Simulation summary

We ran PET-MAD-S 1.6 (machine-learned potential) on ScY3C2Se2 (space group #156) (remark: without LO-TO splitting) and found that its highest Γ-point phonon frequency is 543 cm-1.

We ran DFT (LDA) on Mn3FeB2C2 (space group Pm) (remark: doubtful: it includes the strain energy of another functional's geometry) and found that its excess enthalpy over a mechanical mixture of Pm Mn3FeB4 and Pm Mn3FeC4 is 126.6 meV/atom.

We ran DFT (r2SCAN) on the (11-20) PbSb2O6-type MnSb2O6 surface (5.2 Å thick) (remark: doubtful: the cell's symmetry or starting geometry may have kept it from a lower structure) and found that its magnetic moment per atom is 0.33 μB per atom.

When the (110) AlGaCo2 surface (space group #225) (4.0 Å thick) is calculated with PBEsol+DMFT, the largest local d moment surviving at long times in the paramagnet is 0.593 Bohr magnetons, the largest instantaneous d-shell moment m_inst is 1.461 Bohr magnetons and the effective mass enhancement is 2.151.